First-principles data

CdHgS2 (space group R3m), P = 6 GPa / PBEsol / lowest zone-center optical phonon frequency (negative if imaginary): 10.82 cm⁻¹
gamma′-Ni4N, -0.8% (001) biaxial strain / r2SCAN / lowest zone-center optical phonon frequency (negative if imaginary): 139.1 cm⁻¹
SrSb3 (space group C2/m) / PBEsol / lowest zone-center optical phonon frequency (negative if imaginary): 27.88 cm⁻¹
SbNS2F6 (space group C2/m), P = 1 GPa / PET-OMat-S+D3(BJ) (machine-learned potential) / lowest zone-center optical phonon frequency (negative if imaginary): 48.43 cm⁻¹
wolframite-type NiWO4, -2% (001) biaxial strain / SevenNet-0 (machine-learned potential) (remark: not the ground state) / lowest zone-center optical phonon frequency (negative if imaginary): 94.06 cm⁻¹
Ta2O5 (space group Pmmn), at 10 GPa / PBEsol / lowest zone-center optical phonon frequency (negative if imaginary): -74.89 cm⁻¹
RhCo3Pt2 (space group P2/m) / r2SCAN / lowest zone-center optical phonon frequency (negative if imaginary): 66.87 cm⁻¹
Ta5NbC4 (space group P4/m) / r2SCAN / lowest zone-center optical phonon frequency (negative if imaginary): 73.60 cm⁻¹
KMg4Sb3 (space group R-3m) / PBEsol / lowest zone-center optical phonon frequency (negative if imaginary): 48.73 cm⁻¹
AgTlI2 (space group I4/mcm) / r2SCAN / lowest zone-center optical phonon frequency (negative if imaginary): 18.86 cm⁻¹
CrB-type TaB / PBEsol / lowest zone-center optical phonon frequency (negative if imaginary): 172.0 cm⁻¹
Bi4O7 (space group P-1), +3% biaxial strain in the (100) plane, other dimensions held / PBEsol / lowest zone-center optical phonon frequency (negative if imaginary): 32.51 cm⁻¹